An O atom (bonded to 4 In; 3.22 Å from the defect) at interstitial H (charge -1; as a hydroxyl; nearest metals Zn at 2.5 Å, Ga at 2.7 Å, In at 2.7 Å, Zn at 2.7 Å and In at 2.9 Å) in amorphous In-Ga-Zn oxide (In:Ga:Zn = 3:1:1) was studied in r2SCAN (remark: such values missed their lab check; a learned potential made the glass; it may ionize in a larger cell; metals trap two of the electrons, and in HSE06 such forms are almost never as stable as charge +1), where its quadrupole coupling C_Q of ¹⁷O equals 2.09 MHz and its field-gradient asymmetry η equals 0.56.

Within r2SCAN, an O atom (bonded to 1 In, 1 Ga and 1 Zn; 2.96 Å from the defect) at an O vacancy (charge 0; the missing O was bonded to 2 In, 1 Ga and 1 Zn; nearest metals Ga at 1.5 Å, In at 2.1 Å, In at 2.6 Å, Zn at 2.9 Å and Zn at 3.0 Å) in amorphous indium gallium zinc oxide with an atomic ratio of In:Ga:Zn = 3:2:1 (remark: such values missed their lab check; a learned potential made the glass) is found to have a quadrupole coupling C_Q of ¹⁷O of 4.23 MHz and a field-gradient asymmetry η of 0.30.

An O atom (bonded to 2 In and 2 Zn at 1.88 to 2.30 Å) in amorphous oxide of In and Zn in the atomic ratio 1:5 (no defects, quench #3) was studied in r²SCAN with semicore states (remark: such values missed their lab check; a learned potential made the glass), where its quadrupole coupling C_Q of ¹⁷O equals -2.12 MHz.

Within LAK on r²SCAN geometries, an O atom (bonded to 2 Ga and 1 Zn; 3.53 Å from the defect) at interstitial H (charge -1; as a hydroxyl; nearest metals Ga at 2.4 Å, Zn at 2.6 Å, Zn at 2.7 Å, Zn at 3.1 Å and Ga at 3.2 Å) in amorphous oxide of Ga and Zn in the atomic ratio 2:1 (remark: such values missed their lab check; a learned potential made the glass; metals trap two of the electrons) is found to have a quadrupole coupling C_Q of ¹⁷O of 5.64 MHz.

Within LAK on r²SCAN geometries, an O atom (bonded to 1 In, 1 Ga and 1 Zn at 1.86 to 2.13 Å) in amorphous In-Ga-Zn oxide (In:Ga:Zn = 2:3:1) (defect-free, quenched sample 6) (remark: such values missed their lab check; a learned potential made the glass) is found to have a quadrupole coupling C_Q of ¹⁷O of -1.86 MHz.

Within LAK on r²SCAN geometries, an O atom (bonded to 2 Ga and 2 Zn at 1.91 to 2.01 Å) in amorphous oxide of Ga and Zn in the atomic ratio 1:1 (no defects, quench #8) (remark: such values missed their lab check; a learned potential made the glass; the sign means little, as η is near 1) is found to have a quadrupole coupling C_Q of ¹⁷O of 1.84 MHz.

Within HSE06 on r²SCAN geometries, an O atom (bonded to 2 In and 1 Ga; 3.68 Å from the defect) at an O vacancy (charge 0; the missing O was bonded to 3 Ga; nearest metals Ga at 1.4 Å, Ga at 1.7 Å, Ga at 2.0 Å, Ga at 3.3 Å and Ga at 3.7 Å) in amorphous indium gallium zinc oxide with an atomic ratio of In:Ga:Zn = 1:4:1 (remark: such values missed their lab check; a learned potential made the glass; includes a lasting rearrangement of the glass; the sign means little, as η is near 1) is found to have a quadrupole coupling C_Q of ¹⁷O of -3.43 MHz.

An O atom (bonded to 1 In and 2 Ga; 3.00 Å from the defect) at interstitial H (charge -1; as a hydroxyl; nearest metals Ga at 2.4 Å, In at 2.6 Å, Ga at 2.7 Å, Ga at 2.9 Å and Ga at 2.9 Å) in amorphous oxide of In and Ga in the atomic ratio 1:5 was studied in HSE06 on r²SCAN geometries (remark: such values missed their lab check; a learned potential made the glass; metals trap two of the electrons, and in HSE06 such forms are almost never as stable as charge +1), where its quadrupole coupling C_Q of ¹⁷O equals 4.76 MHz.

Within HSE06 on r²SCAN geometries, an O atom (neighbours Zn at 1.93 Å (which has 4 O), In at 2.05 Å (5 O), In at 2.13 Å (6 O); 3.23 Å from the defect) at an O vacancy (charge +2; the missing O was bonded to 3 Zn; nearest metals Zn at 2.1 Å, Zn at 2.2 Å, Zn at 2.8 Å, Zn at 2.8 Å and Zn at 3.2 Å) in amorphous In-Zn oxide (In:Zn = 1:2) (remark: such values missed their lab check; a learned potential made the glass) is found to have a quadrupole coupling C_Q of ¹⁷O of 3.44 MHz and a field-gradient asymmetry η of 0.54.

An O atom (bonded to 3 In; 2.78 Å from the defect) at an O vacancy holding one H (charge +1; as H on metal; the missing O was bonded to 3 In and 1 Zn; nearest metals In at 1.9 Å, In at 2.3 Å, In at 2.3 Å, Zn at 2.7 Å and In at 3.3 Å) in amorphous In-Zn oxide (In:Zn = 2:1) was studied in LAK on r²SCAN geometries (remark: such values missed their lab check; a learned potential made the glass), where its quadrupole coupling C_Q of ¹⁷O equals 4.73 MHz.

An O atom (bonded to 2 In and 1 Ga; 2.75 Å from the defect) at an O vacancy holding one H (charge +1; as H on metal; the missing O was bonded to 3 In and 1 Ga; nearest metals In at 2.0 Å, In at 2.1 Å, Ga at 2.4 Å, In at 2.6 Å and In at 3.8 Å) in amorphous In-Ga oxide (In:Ga = 1:1) was studied in HSE06 on r²SCAN geometries (remark: such values missed their lab check; a learned potential made the glass), where its quadrupole coupling C_Q of ¹⁷O equals 5.12 MHz.

An O atom (bonded to 3 In; 2.57 Å from the defect) at interstitial H (charge -1; as H on metal; nearest metals In at 1.9 Å, In at 2.0 Å, In at 2.8 Å, In at 3.0 Å and In at 3.3 Å) in amorphous In2O3 was studied in HSE06 on r²SCAN geometries (remark: such values missed their lab check; a learned potential made the glass; usually not the lowest form at this charge), where its quadrupole coupling C_Q of ¹⁷O equals 4.36 MHz.

An O atom (bonded to 4 Zn; 2.96 Å from the defect) at interstitial H (charge -1; as a hydroxyl; nearest metals Zn at 2.4 Å, Zn at 2.4 Å, Zn at 2.7 Å, Zn at 2.8 Å and Zn at 2.9 Å) in amorphous In-Zn oxide (In:Zn = 1:3) was studied in HSE06 on r²SCAN geometries (remark: such values missed their lab check; a learned potential made the glass; it may ionize in a larger cell; metals trap two of the electrons, and in HSE06 such forms are almost never as stable as charge +1; includes a lasting rearrangement of the glass), where its quadrupole coupling C_Q of ¹⁷O equals -2.21 MHz.

An O atom (bonded to 3 Ga; 3.48 Å from the defect) at an O vacancy holding one H (charge +1; as H on metal; the missing O was bonded to 3 Ga; nearest metals Ga at 1.8 Å, Ga at 2.1 Å, Ga at 2.9 Å, Ga at 3.1 Å and Ga at 3.7 Å) in amorphous oxide of Ga and Zn in the atomic ratio 5:1 was studied in HSE06 on r²SCAN geometries (remark: such values missed their lab check; a learned potential made the glass; includes a lasting rearrangement of the glass), where its quadrupole coupling C_Q of ¹⁷O equals 5.40 MHz.

An O atom (bonded to 2 Ga and 1 Zn; 2.63 Å from the defect) at an O vacancy (charge 0; the missing O was bonded to 2 Ga and 1 Zn; nearest metals Ga at 1.5 Å, Ga at 1.6 Å, Zn at 2.4 Å, Ga at 3.3 Å and Zn at 3.5 Å) in amorphous indium gallium zinc oxide with an atomic ratio of In:Ga:Zn = 1:3:6 was studied in r2SCAN (remark: such values missed their lab check; a learned potential made the glass), where its quadrupole coupling C_Q of ¹⁷O equals 5.37 MHz and its field-gradient asymmetry η equals 0.48.

Within r2SCAN, an O atom (bonded to 2 In, 1 Ga and 1 Zn; to 2 In and 2 Ga without the defect; 3.01 Å from the defect) at an O vacancy holding two H (charge +2; as one H on metal and a hydroxyl; the missing O was bonded to 1 In, 1 Ga and 1 Zn; nearest metals Zn at 1.9 Å, Ga at 2.1 Å, In at 2.9 Å, Ga at 3.3 Å and Ga at 3.3 Å) in amorphous In-Ga-Zn oxide (In:Ga:Zn = 1:2:1) (remark: such values missed their lab check; a learned potential made the glass) is found to have a quadrupole coupling C_Q of ¹⁷O of 3.23 MHz and a field-gradient asymmetry η of 0.68.

An O atom (bonded to 4 Zn; 3.02 Å from the defect) at an O vacancy with one H 3.9 Å away (charge -1; as H on metal; the missing O was bonded to 4 Zn; the metals nearest to the vacant site are Zn at 1.6 Å, Zn at 1.8 Å, Zn at 1.9 Å, Zn at 2.1 Å and Zn at 2.9 Å) in amorphous oxide of Ga and Zn in the atomic ratio 1:2 was studied in LAK on r²SCAN geometries (remark: such values missed their lab check; a learned potential made the glass; it may ionize in a larger cell; metals trap two of the electrons, and in HSE06 such forms are almost never as stable as charge +1; the sign means little, as η is near 1), where its quadrupole coupling C_Q of ¹⁷O equals -2.40 MHz.

Within HSE06 on r²SCAN geometries, an O atom (bonded to 1 In and 2 Zn; 2.66 Å from the defect) at interstitial H (charge -1; as H on metal; nearest metals Zn at 1.7 Å, In at 1.9 Å, Zn at 2.2 Å, Zn at 3.3 Å and In at 3.5 Å) in amorphous indium gallium zinc oxide with an atomic ratio of In:Ga:Zn = 5:1:6 (remark: such values missed their lab check; a learned potential made the glass; usually not the lowest form at this charge) is found to have a quadrupole coupling C_Q of ¹⁷O of 3.21 MHz.

Within r²SCAN with semicore states, an O atom (bonded to 2 In and 1 Ga at 1.95 to 2.09 Å) in amorphous oxide of In and Ga in the atomic ratio 3:1 (no defects, quench #8) (remark: such values missed their lab check; a learned potential made the glass) is found to have a quadrupole coupling C_Q of ¹⁷O of 4.00 MHz.

An O atom (bonded to 1 Ga and 2 Zn; 3.57 Å from the defect) at interstitial H (charge -1; as H on metal; nearest metals Zn at 1.7 Å, Zn at 2.0 Å, Zn at 2.4 Å, Zn at 2.5 Å and Zn at 2.9 Å) in amorphous oxide of Ga and Zn in the atomic ratio 1:5 was studied in HSE06 on r²SCAN geometries (remark: such values missed their lab check; a learned potential made the glass; usually not the lowest form at this charge; the sign means little, as η is near 1), where its quadrupole coupling C_Q of ¹⁷O equals 4.28 MHz.

An O atom (bonded to 1 In, 1 Ga and 1 Zn; 3.13 Å from the defect) at interstitial H (charge +1; as a hydroxyl; nearest metals Ga at 2.3 Å, In at 2.6 Å, In at 2.8 Å, Ga at 3.1 Å and In at 3.2 Å) in amorphous indium gallium zinc oxide with an atomic ratio of In:Ga:Zn = 2:1:1 was studied in r2SCAN (remark: such values missed their lab check; a learned potential made the glass; includes a lasting rearrangement of the glass), where its quadrupole coupling C_Q of ¹⁷O equals 4.96 MHz and its field-gradient asymmetry η equals 0.78.

Within r²SCAN with semicore states, an O atom (bonded to 3 In and 1 Zn at 2.03 to 2.39 Å) in amorphous In-Zn oxide (In:Zn = 5:1) (defect-free, quenched sample 4) (remark: such values missed their lab check; a learned potential made the glass) is found to have a quadrupole coupling C_Q of ¹⁷O of 4.50 MHz.

Within r2SCAN, an O atom (bonded to 3 In; 3.11 Å from the defect) at an O vacancy holding two H (charge +2; as one H on metal and a hydroxyl; the missing O was bonded to 2 In and 1 Ga; nearest metals Ga at 1.9 Å, In at 2.2 Å, In at 2.2 Å, In at 3.4 Å and In at 3.7 Å) in amorphous oxide of In and Ga in the atomic ratio 2:1 (remark: such values missed their lab check; a learned potential made the glass) is found to have a quadrupole coupling C_Q of ¹⁷O of 3.34 MHz and a field-gradient asymmetry η of 0.30.

An O atom (bonded to 2 Ga and 1 Zn at 1.84 to 2.00 Å) in amorphous indium gallium zinc oxide with an atomic ratio of In:Ga:Zn = 1:1:4 (no defects, quench #5) was studied in r²SCAN with semicore states (remark: such values missed their lab check; a learned potential made the glass), where its quadrupole coupling C_Q of ¹⁷O equals 4.42 MHz.

Within HSE06 on r²SCAN geometries, an O atom (neighbours Ga at 1.86 Å (which has 4 O), Ga at 1.92 Å (3 O), Ga at 1.92 Å (5 O); 3.08 Å from the defect) at an O vacancy holding one H (charge -1; as H on metal; the missing O was bonded to 3 Ga; nearest metals Ga at 1.5 Å, Ga at 1.8 Å, Ga at 2.2 Å, Ga at 3.3 Å and Ga at 3.4 Å) in amorphous Ga2O3 (remark: such values missed their lab check; a learned potential made the glass; metals trap two of the electrons) is found to have a quadrupole coupling C_Q of ¹⁷O of 5.24 MHz and a field-gradient asymmetry η of 0.49.

Within r2SCAN, an O atom (bonded to 1 Ga and 2 Zn; 3.14 Å from the defect) at an O vacancy holding one H (charge +1; as H on metal; the missing O was bonded to 2 Ga and 1 Zn; nearest metals Ga at 1.8 Å, Zn at 2.0 Å, Ga at 2.8 Å, Zn at 3.3 Å and Ga at 3.5 Å) in amorphous In-Ga-Zn oxide (In:Ga:Zn = 1:3:2) (remark: such values missed their lab check; a learned potential made the glass; includes a lasting rearrangement of the glass; the sign means little, as η is near 1) is found to have a quadrupole coupling C_Q of ¹⁷O of 3.60 MHz and a field-gradient asymmetry η of 0.95.

Within HSE06 on r²SCAN geometries, an O atom (bonded to 3 Ga; 3.36 Å from the defect) at interstitial H (charge -1; as H on metal; nearest metals Ga at 1.7 Å, Ga at 1.9 Å, In at 3.3 Å, Ga at 3.4 Å and Ga at 3.4 Å) in amorphous oxide of In and Ga in the atomic ratio 1:2 (remark: such values missed their lab check; a learned potential made the glass; usually not the lowest form at this charge) is found to have a quadrupole coupling C_Q of ¹⁷O of 6.99 MHz.

An O atom (bonded to 3 In at 2.14 to 2.26 Å) in amorphous indium gallium zinc oxide with an atomic ratio of In:Ga:Zn = 10:1:1 (no defects, quench #5) was studied in r²SCAN with semicore states (remark: such values missed their lab check; a learned potential made the glass), where its quadrupole coupling C_Q of ¹⁷O equals 3.52 MHz.

Within r2SCAN, an O atom (bonded to 1 Ga and 2 Zn; 3.78 Å from the defect) at interstitial H (charge -1; as a hydroxyl; nearest metals Zn at 2.6 Å, Zn at 2.7 Å, In at 3.0 Å, Ga at 3.5 Å and In at 3.8 Å) in amorphous InGaZnO4 of low density (4.75 g/cm³) (remark: such values missed their lab check; a learned potential made the glass; the structure isn't a minimum in HSE06; metals trap two of the electrons, and in HSE06 such forms are almost never as stable as charge +1; includes a lasting rearrangement of the glass) is found to have a quadrupole coupling C_Q of ¹⁷O of 4.87 MHz and a field-gradient asymmetry η of 0.41.

An O atom (bonded to 2 Ga and 1 Zn; 3.41 Å from the defect) at an O vacancy (charge +2; the missing O was bonded to 1 Ga and 2 Zn; nearest metals Zn at 2.4 Å, Zn at 2.5 Å, Ga at 3.0 Å, Zn at 3.1 Å and Ga at 3.3 Å) in amorphous indium gallium zinc oxide with an atomic ratio of In:Ga:Zn = 1:1:2 was studied in LAK on r²SCAN geometries (remark: such values missed their lab check; a learned potential made the glass), where its quadrupole coupling C_Q of ¹⁷O equals 4.80 MHz.

An O atom (bonded to 4 Zn; 3.37 Å from the defect) at an O vacancy with one H 2.7 Å away (charge -1; as H on metal; the missing O was bonded to 1 In, 1 Ga and 1 Zn; the metals nearest to the vacant site are Zn at 1.8 Å, In at 1.8 Å, In at 2.8 Å, In at 2.9 Å and Ga at 3.1 Å) in amorphous indium gallium zinc oxide with an atomic ratio of In:Ga:Zn = 4:2:3 was studied in HSE06 on r²SCAN geometries (remark: such values missed their lab check; a learned potential made the glass; metals trap two of the electrons, and in HSE06 such forms are almost never as stable as charge +1), where its quadrupole coupling C_Q of ¹⁷O equals -3.15 MHz.